According to RPBE ΔSCF on r²SCAN+rVV10 geometries, a surface Ru atom (bonded to 9 Ru, and to F of the adsorbate; level with the adsorbate-free surface's top heavy atom) beside reacted SiMe3F (split into C2H6FSi (on Ru) and CH3 (on Ru)) on clean Ru(0001) (surface coverage 0.99 nm⁻²) (remark: its lab check passed, but had no case like this; other products may be lower) has a Ru 3d5/2 core-electron binding energy (CEBE) from E_F on a scale anchored to one measured line of 279.79 eV and a binding energy offset of the ruthenium 3d5/2 photoemission peak from the substrate's own peak of -0.20 eV.